Calculated properties

1. a free-standing (100) film of 6 cation layers cut from body-centred tetragonal (P42/mnm) GaN, indexed on a 5.5 × 5.5 × 3.2 Å cell, 2×1 cell, with 2 H2O taken up on each face per 35 Å² cell: r²SCAN+rVV10 (remark: not checked against measurements) mean effective coordination number CN_eff for cation plane 1 from the top surface and its counterpart from the bottom surface 3.9, mean effective coordination number CN_eff for cation plane 2 from the top surface and its counterpart from the bottom surface 4.0, mean effective coordination number CN_eff for cation plane 3 from the top surface and its counterpart from the bottom surface 4.0
2. elementary step CH3C(CH2)N* + * → CH3C(CH)N* + H* on W(110): rev-vdW-DF2 (remark: this method missed its lab check) intrinsic activation energy of the surface step, from the adsorbed reactant 0.35 eV
3. clean (110) surface of molybdenum, reaction Ru(tmm)(CO)3 → C7H5O3Ru* + H* (by C-H scission; Ru(tmm)(CO)3 = tricarbonyl(trimethylenemethane)ruthenium) at a full inhibitor layer of ethanol (bound by EtOH → C2H5O* + ½ H2; 5.9 per nm²), surface cell area 1.54 nm²: rev-vdW-DF2//r²SCAN+rVV10 (remark: not checked against measurements; an unconfirmed saddle; the inhibitors move aside, over an unknown barrier) transition-state level, with the zero of energy at the separated reactants 0.49 eV, energy barrier with respect to the adsorbed state 0.84 eV, shift of the transition-state energy by the inhibitor, inhibited less uninhibited surface, each at its best site 5.09 eV
4. non-crystalline HfO2 with 6.7 surface OH groups per square nanometer, reaction O-H* + HfCp(NMe2)3 → O-Hf(C5H5)(NMe2)2* + HNMe2 (HfCp(NMe2)3 = (cyclopentadienyl)tris(dimethylamido)hafnium) at a full inhibitor layer of butylphosphonic acid (bound by BuPO3H2 + OH* → PC4H10O3* + H2O; 3.3 per nm²), surface cell area 1.19 nm²: optB88-vdW//r²SCAN+rVV10 (remark: not checked against measurements; from a constrained structure, not a true saddle; one patch of a glass that a learned potential made) transition-state level, with the zero of energy at the separated reactants 3.70 eV, energy barrier with respect to the adsorbed state 4.84 eV, shift of the transition-state energy by the inhibitor, inhibited less uninhibited surface, each at its best site 5.43 eV
5. low-density a-InGaZnO4 (ρ = 5.53 g/cm³), O atom (bonded to 2 In, 1 Ga and 1 Zn at 1.92 to 2.29 Å), non-defective cell, melt-quench realization 2: r²SCAN with semicore states (remark: such values missed their lab check; a learned potential made the glass) ¹⁷O quadrupole coupling C_Q (eQV_zz/h) -1.99 MHz
6. Ir(CH2CHCH2)2(a) → Ir(CH2CHCH2)(a) + CH2CHCH2(a), IrAl(110), Al/Ir termination: r²SCAN+rVV10//rev-vdW-DF2 (remark: this method puts whole depositions too far uphill; a bond is so stretched that an adsorbate may be little more than its pieces) ΔE_rxn (species adsorbed separately) -0.27 eV
7. magnesia [Fm-3m], sodium substituting for magnesium, net charge -1 e: r2SCAN meta-GGA onsite force constant Φii of the sodium atom along any direction 10.6 eV/Å²
8. bixbyite indium(III) oxide, arsenic substituting for indium, In(S6) site, q = +2, without phonon-carrier scattering, n_def = 1e20 cm⁻³: PBEsol (partly with r²SCAN force constants) + T-matrix and Boltzmann transport (remark: the same calculation in r2SCAN missed its lab check on dopants that give free carriers; the defect's scattering is probably a little low) lattice thermal conductivity κL at 200 K 19.4 W/(m·K), lattice thermal conductivity κL at 400 K 8.68 W/(m·K), lattice thermal conductivity κL at 600 K 5.85 W/(m·K)
9. a-InGaZnO (In:Ga:Zn = 3:1:1), O atom (bonded to 1 In, 1 Ga and 2 Zn; 3.69 Å from the defect) at an O vacancy (charge +2; the missing O was bonded to 2 In and 2 Zn; nearest metals In at 2.0 Å, Zn at 2.3 Å, Zn at 2.3 Å, In at 3.0 Å and Zn at 3.4 Å): LAK on r²SCAN geometries (remark: such values missed their lab check; a learned potential made the glass; includes a lasting rearrangement of the glass) ¹⁷O quadrupole coupling C_Q (eQV_zz/h) -2.70 MHz
10. homoepitaxial Fe adatom on Fe(100): RPBE (remark: the same calculation in r2SCAN+rVV10 missed its lab check on barriers; the search for paths was incomplete; a saddle lies slightly off the traced path) surface exchange barrier 1.250 eV
11. OH-terminated α-cristobalite SiO2(101), 4.9 single SiOH/nm², reaction O-Hf(C5H5)(NMe2)2* + H2O → O-Hf(NMe2)2(OH)* + CpH (co-reactant's ligand exchange; following O-H* + HfCp(NMe2)3 → O-Hf(C5H5)(NMe2)2* + HNMe2; the grafted Hf is bonded to one O of the surface), 1.63 nm² supercell: transition-state theory on ωB97M-V//r²SCAN+rVV10 (remark: r2SCAN+rVV10 missed its lab check on barriers; a higher saddle may lie on the way) log10 of the gas-surface reaction rate in s⁻¹ per free site at a reactant gas pressure of 1 Torr and 100 °C -3.4, log10 of the gas-surface reaction rate in s⁻¹ per free site at a reactant gas pressure of 1 Torr and 200 °C -2.2, log10 of the gas-surface reaction rate in s⁻¹ per free site at a reactant gas pressure of 1 Torr and 300 °C -1.4, log10 of the gas-surface reaction rate in s⁻¹ per free site at a reactant gas pressure of 1 Torr and 400 °C -0.8, lg(k/s⁻¹), adsorbed state → TS, at 100 °C -1.0, lg(k/s⁻¹), adsorbed state → TS, at 200 °C 2.0
12. non-crystalline Al2O3 with 7.2 surface OH groups per square nanometer, reaction O-[C4H12NSi]* + Ru(EtCp)2 → O-Ru(EtCp)* + [C4H12NSi]EtCp (Ru(EtCp)2 = bis(ethylcyclopentadienyl)ruthenium) at a full inhibitor layer of bis(dimethylamino)dimethylsilane (bound by SiMe2(NMe2)2 + H* → SiC4H12N* + C2H7N; 1.8 per nm²), 10 Pa gas pressure, 1.11 nm² cell: transition-state theory on r²SCAN+rVV10 (remark: not checked against measurements; from a constrained structure, not a true saddle; one patch of a glass that a learned potential made; the final products' energy is unknown; the slab has a lower form; with estimated vibrations) log10 of net reaction events per site per second at 150 °C, disregarding competing reactions -67.1, log10 of net reaction events per site per second at 250 °C, disregarding competing reactions -54.7, log10 of net reaction events per site per second at 350 °C, disregarding competing reactions -46.3
13. CoSi2(111) (bare, Si-Co-Si termination), surface Si atom (bonded to 3 Co, and to N of the adsorbate; 0.2 Å above the adsorbate-free surface's top heavy atom) beside intact adsorbed SiMe3(NMe2), surface concentration Γ = 0.91 nm⁻²: r²SCAN+rVV10 minimum Si–Co bond length 2.29 angstrom, d_max(Si–Co) 2.34 angstrom, r(Si_surf–N_ads) 2.07 angstrom
14. bare Si(100) slab with p(2×2) dimer buckling, Ta atom (in C8H24N4Ta; bonded to 4 N, and to Si of the surface) of reacted Ta(NMe2)5 (split into C6H18N3Ta (on Si) and 2 × C2H6N (on Si)), surface concentration Γ = 0.85 nm⁻²: HSE06 ΔSCF on r²SCAN+rVV10 geometries (remark: its lab check passed, but had no case like this; its calibration, in a metal, may not carry over; other products may be lower; less sure, as electrons probably drifted into a level that the hole pulls down; less sure for a transition metal in a compound) Ta 4f7/2 core-electron binding energy (CEBE) from the adsorbate-free substrate's vacuum level on a scale anchored to one measured line 30.10 eV
15. Laves phase Cu3Mg2Si: PBEsol + Boltzmann transport (remark: the same calculation in r2SCAN missed its lab check) phonon-limited electrical resistivity along a at 373 K 12.9 μΩ·cm, ρc(373 K), phonon-limited 5.58 μΩ·cm, orientationally averaged phonon-limited resistivity at 373 K 8.97 μΩ·cm
16. gaseous FeCp(SiH3)(CO)⁻, doublet, anion of: carbonyl(cyclopentadienyl)(silyl)iron: PBE0-D3(BJ)//ωB97X-D3(BJ) electronic energy of the quartet relative to the doublet 0.41 eV
17. otherwise H-covered 4H-SiC(000-1), reaction SiHCl3(g) → SiHCl2* + Cl* (dissociative adsorption) at two neighbouring top atoms (bare C and bare C), 0.98 nm² supercell: HSE06-D3(BJ)//r²SCAN+rVV10 (remark: not checked against measurements) E_ads of the unreacted molecule (negative = bound) -0.57 eV, reaction energy with the separated reactants as the zero of energy, to the product -3.25 eV
18. zinc-blende SiGe [F-43m], boron interstitial, an ordered alloy, charge +1, C3v symmetry, atom: the defect's B, with 1 Si and 4 Ge as neighbours: r2SCAN meta-GGA (remark: the structure may be metastable in r2SCAN; further local modes may be missing) largest principal self-force constant with all other atoms frozen 17.4 eV/Å², on-site IFC (intermediate axis, other atoms fixed) 5.21 eV/Å², on-site force constant along the softest direction (all other atoms fixed) 5.19 eV/Å²
19. elementary step CHC(CF3)O* + * → CC(CF3)O* + H* on Ru(0001): RPBE//rev-vdW-DF2 intrinsic activation energy of the surface step, from the adsorbed reactant 0.50 eV
20. gas-phase reaction AuI → Au + I: CCSD(T)//PBE0-D3(BJ) (remark: not checked against measurements) bond dissociation enthalpy, ΔH_298 225.5 kJ mol⁻¹
21. surface site with coordination number 5 on α-AlF3(01-12), ligand transfer F* + HCOOH → HCOO* + HF, which hands HCOO to a top Al atom (originally bonded to 5 F), 1.92 nm² supercell: transition-state theory on rev-vdW-DF2//r²SCAN+rVV10 (remark: r2SCAN+rVV10 missed its lab check on barriers; a lower path may exist) log10 of the rate coefficient in s⁻¹ for crossing the activation barrier from the adsorbed state, 150 °C -6.6, log10 of the rate coefficient in s⁻¹ for crossing the activation barrier from the adsorbed state, 250 °C -3.0, log10 of the rate coefficient in s⁻¹ for crossing the activation barrier from the adsorbed state, 350 °C -0.5
22. β-Si3N4 [P63/m], Sb on N's site, charge -1, spin 1/2, on the N site with 3 Si at a mean 1.74 Å, about Cs symmetry, nucleus: N with 3 Si at 1.73 to 1.77 Å, 3.09 Å from the atom with the most spin: r²SCAN on HSE06 geometries (remark: this charge is never the stable one; in a test radical the isotropic part was over 25% off the all-electron value) isotropic hyperfine parameter A_iso of ¹⁴N 28.7 MHz, ¹⁴N anisotropic hyperfine constant b (A∥ = a + 2b) 1.86 MHz
23. interstitial F in a non-crystalline In-Ga-Zn mixed oxide (In:Ga:Zn = 5:1:3 by moles of metal), site where it relaxes to a fluoride ion in charge state -1, d(F–In) = 2.23, 2.26 Å, d(F–Zn) = 2.24 Å, EF = E_CBM, μ_F = ½E(F2): r2SCAN meta-GGA (remark: a learned potential made the glass; not checked against measurements; one site in one model) ΔEf (charge -1) -2.86 eV
24. the gas-phase dissociative ionization e⁻ + ZnEt(OEt) → ZnEt⁺ + OEt + 2 e⁻: CCSD(T)//ωB97X-D3(BJ) (remark: not checked against measurements; a structure keeps a stray imaginary mode) 0 K thermochemical limit for the reaction 10.83 eV
25. MoI3 adsorbed on the Si-terminated Mo3Si(110) surface: optB88-vdW//rev-vdW-DF2 (remark: the same calculation in rev-vdW-DF2 missed its lab check on binding energies) adsorption Gibbs free energy ΔG_ads(T, p) at T = 200 °C and p = 10 Pa, harmonic approximation -3.63 eV, adsorption Gibbs free energy ΔG_ads(T, p) at T = 300 °C and p = 10 Pa, harmonic approximation -3.34 eV, adsorption Gibbs free energy ΔG_ads(T, p) at T = 400 °C and p = 10 Pa, harmonic approximation -3.04 eV
26. InAg2Mg [Fm-3m], crystal structure from r2SCAN: r²SCAN + Boltzmann transport with a constant mean free path (remark: this method missed its lab check; the lattice has imaginary phonons at 295 K in one or more functionals) apparent carrier concentration from the magnitude of the mean Hall coefficient at 295 K 2.66 ×10²² cm⁻³, μH(295 K) per nm of mean free path 1.94 cm²/Vs
27. Al(CH3)2Cl2* dissociation to Al(CH3)2Cl* + Cl* on the CoAl(110) surface exposing both Al and Co: harmonic transition-state theory on optB88-vdW//rev-vdW-DF2 (remark: the same calculation in rev-vdW-DF2 missed its lab check on barriers; a bond is so stretched that an adsorbate may be little more than its pieces; a pose with a barely broken bond is lower) log10 k_fwd (s⁻¹) at 200 °C 10.9, log10 k_fwd (s⁻¹) at 300 °C 11.3, log10 k_fwd (s⁻¹) at 400 °C 11.5
28. reaction TaNF* + H* → TaN* + HF* on N-terminated ε-TaN(10-11): harmonic transition-state theory on RPBE//rev-vdW-DF2 (remark: a reactant or product has no intact minimum) log10 of the forward rate constant in site⁻¹ s⁻¹ at 200 °C and unit coverages -26.8, log10 of the forward rate constant in site⁻¹ s⁻¹ at 300 °C and unit coverages -19.7, log10 of the forward rate constant in site⁻¹ s⁻¹ at 400 °C and unit coverages -14.7
29. first TS of Si-N bond scission by the OH⁻ ion in aqueous solution (Si(OH)3-NHSiH3 cluster model of silicon nitride), 3 further explicit waters, etchant at 1 mol/L, associative path; at this point: Si-O forms: B3LYP-D4/C-PCM silicon–nitrogen separation along the bond to the leaving group 1.714 angstrom, imaginary-mode frequency νi (magnitude) 160 cm⁻¹, Si-O distance (forming bond) 2.453 angstrom, bond angle between the attacking and departing groups 81 °
30. bilayer of a-Al2O3 on top of a-InGaZnO4, Ga atom (bonded to 1 N at 1.89 Å and 4 O at 1.91 to 2.15 Å; bonded to the added N; 1.0 Å into the amorphous InGaZnO4 from the interface) at an O vacancy with added N (charge -1; 0.1 Å into the amorphous InGaZnO4 from the interface) in a stack: HSE06 ΔSCF (remark: atoms' shifts narrowly missed their lab check; one small model of the interface; includes a wider rearrangement of the stack) Ga 2p XPS peak shift toward higher binding energy from the average position inside the amorphous InGaZnO4 before the defect is introduced -0.34 eV
31. anatase TiO2:Mg,H (1 Mg replacing Ti, 2 interstitial H, 16-formula-unit cell), space group P1, lowest-energy configuration sampled, fully relaxed at zero pressure, a ≤ b in the parent anatase frame, single domain, strain held fixed, 0 K: r²SCAN+rVV10 with PBEsol's Born charges and ε∞ (remark: this method missed its lab check) large-signal εr (E ∥ b, ±1 MV/cm) 57.8, P_ind along b (E = 1 MV/cm, stiffer sense) 5.00 μC/cm², energy stored per unit volume in a 1 MV/cm field along the stiffer of the ±b directions 2.46 J/cm³, field-induced polarization at 1 MV/cm along b in the softer sense 5.05 μC/cm², ESD at 1 MV/cm along b (softer bias polarity) 2.48 J/cm³
32. gaseous As2H4, name: diarsane: ωB97M-V//ωB97X-D3(BJ) cation relaxation energy (E_relaxed − E_neutral geometry) -0.25 eV